PBEsol, Reuss's bound at 300 K predicts that Ta<sub>2</sub>Co<sub>6</sub>B (space group Fm-3m, #225) has a Reuss bulk modulus at 300 K by PBEsol of 267.8 GPa.

DFT (r2SCAN) gives FeCoSi (space group Pnma) a volume of 11 Å³/atom.

DFT (r2SCAN) predicts that the (111) surface of Ti6Co7Al16 (space group Fm-3m) has a surface energy of 2.0 J/m2.

hybrid DFT (HSE06) gives RbK2TbV2O8 (space group P-3m1) (remark: 4f levels left out) a calculated least direct gap of 5.10 eV and a calculated band gap with spin-orbit coupling of 4.96 eV.

hybrid DFT (HSE06) gives K<sub>2</sub>MgSnTe<sub>4</sub> (space group I-42m, #121) a volume of 35 Å³/atom.

DFT (r2SCAN) predicts that Hg<sub>4</sub>Se<sub>3</sub>S (space group P3<sub>2</sub>21, #154) has a net moment of 0.0 μB/atom.

DFT (r2SCAN) predicts that the NbW<sub>2</sub>Mo<sub>8</sub> (110) surface (space group C2/m, #12) has a work function of 3.9 eV.

optB86b-vdW gives Sn5Se6 (space group R-3m) a calculated band gap of 0.0 eV.

r2SCAN+rVV10 gives NaSn<sub>4</sub>Se<sub>5</sub> (space group I4/m, #87) a volume of 26 Å³/atom.

Meep, on r2SCAN predicts that FeCo<sub>4</sub>Al (space group C2/m, #12) has a wire-grid extinction ratio at 365 nm of 30.2 dB and a wire-grid transmittance at 365 nm of 67 %.

Boltzmann equation in r2SCAN gives Ga<sub>2</sub>S<sub>3</sub> (space group R-3c, #167) a share of the lattice thermal conductivity that is tunnelling between modes at 300 K by the Boltzmann equation in r2SCAN of 13.22 %, a ratio of the best direction's lattice thermal conductivity to the worst's at 300 K by the Boltzmann equation in r2SCAN of 1.63, a lattice thermal conductivity in its worst direction at 300 K by the Boltzmann equation in r2SCAN of 2.40 W/(m K), a mean width of the phonons, as a share of their frequency, at 300 K by the Boltzmann equation in r2SCAN of 4.29 % and a mean lattice thermal conductivity in r2SCAN at 300 K of 2.9 W/(m K).

DFT (r2SCAN) predicts that ZrVO<sub>4</sub> (space group P2/c, #13) (remark: the magnetic order is undecided) has a net moment of 0.2 μB/atom.

r2SCAN+rVV10 predicts that PbTaSe<sub>2</sub> (space group P-6m2, #187) has an energy of formation of -0.7 eV/atom.

DFT (r2SCAN) predicts that Sr<sub>3</sub>YIr<sub>8</sub> (space group R3m, #160) (remark: the magnetic order is undecided) has a largest atomic moment of 0.24 μB, a magnetisation of 0.08 T, a size of the spin polarisation at Fermi level of 18 % and a lead of parallel spins over the best other order of 4 meV per magnetic atom.

Boltzmann equation in the hybrid HSE06 predicts that Rb<sub>2</sub>Pb<sub>4</sub>O<sub>7</sub> (space group P-1, #2) (temperature: 300) has a mean lattice thermal conductivity at 300 K by the Boltzmann equation in HSE06 of 1.59 W/(m K), a lattice thermal conductivity in its worst direction at 300 K by the Boltzmann equation in HSE06 of 0.84 W/(m K), a ratio of the best direction's lattice thermal conductivity to the worst's at 300 K by the Boltzmann equation in HSE06 of 3.45, a mean width of the phonons, as a share of their frequency, at 300 K by the Boltzmann equation in HSE06 of 3.23 % and a share of the lattice thermal conductivity that is tunnelling between modes at 300 K by the Boltzmann equation in HSE06 of 17.87 %.

r2SCAN+rVV10 gives MgAl<sub>2</sub>Si<sub>2</sub>O<sub>8</sub> (space group P-1, #2) a volume of 12 Å³/atom.

DFT (r2SCAN) predicts that the Fe<sub>8</sub>Co (301) surface (space group I4/mmm, #139) has a surface energy of 2.6 J/m2.

r2SCAN+rVV10 predicts that Rb<sub>5</sub>Bi<sub>2</sub>Sb<sub>2</sub> (space group C2/m, #12) has a net moment of 0.0 μB/atom.

AMSET without the carriers' screening of phonons (r2SCAN's bands fitted to HSE06's, with spin-orbit coupling) predicts that Cu<sub>2</sub>Al<sub>2</sub>Se<sub>3</sub>S (space group C2, #5) has a share of polar phonons in the pure crystal's scattering of holes at 600 K of 98 %, a ratio of the best axis's peak power factor with holes at 600 K by AMSET to the worst axis's at that doping of 1.2, a peak power factor with holes at 600 K by AMSET along the best axis of 15.2 μW/(cm K²), a conductivity with 10¹⁹ holes per cm³ at 600 K by AMSET of 16 S/cm and a mobility with 10¹⁹ holes per cm³ at 600 K by AMSET of 10 cm²/(V s).

hybrid DFT (HSE06) gives n = 2 Ruddlesden–Popper Sr<sub>3</sub>Ti<sub>2</sub>O<sub>7</sub> a calculated least direct gap of 3.74 eV.

DFT (r2SCAN) predicts that NbV<sub>2</sub>B<sub>6</sub> (space group P6/mmm, #191) has a net moment of 0.0 μB/atom.

DFT (r2SCAN) gives BiInS<sub>2</sub> (space group P2<sub>1</sub>/m, #11) a shear modulus of 15 GPa and a Young's modulus of 41 GPa.

r2SCAN+rVV10 predicts that the Cd<sub>4</sub>Te<sub>3</sub>S (100) surface (space group P-4m2, #115) has a surface energy of 0.4 J/m2.

DFT (r2SCAN) predicts that calcium-ferrite-type CaGa2O4 (space group Pnma) has a density of 5.61 g/cm³, an energy above competing phases of 0 meV/atom and a cohesive energy of 5.16 eV/atom.